Computed values

Calculations on subsurface interstitial S under the Co/Si-terminated CoSi2(110) surface (1.2 S atoms/nm², most stable site up to 2.15 Å deep) with r2SCAN+rVV10 on rescaled rev-vdW-DF2 geometries (remark: the same calculation in rev-vdW-DF2 missed its lab check on pure metals; metastable, as a structure with a displaced host atom lies over 1 eV lower) yield an absorption energy (μ_S = E(H₂S) − E(H₂), gas-phase references, exothermic negative) of 3.43 eV and an energy with respect to surface-adsorbed S of 4.77 eV.
Calculations on interstitial carbon just below the aluminum-terminated (110) surface of Al₃Ti (1.4 carbon atoms per nm², in the most stable of the sites lying 2.15 to 5 Å under the surface) with RPBE on rescaled rev-vdW-DF2 geometries (remark: the same calculation in rev-vdW-DF2 missed its lab check on pure metals) yield an absorption energy E_abs (C from gaseous CH₄ minus 2 H₂, negative values exothermic) of 1.86 eV and an energy with respect to surface-adsorbed C of -0.68 eV.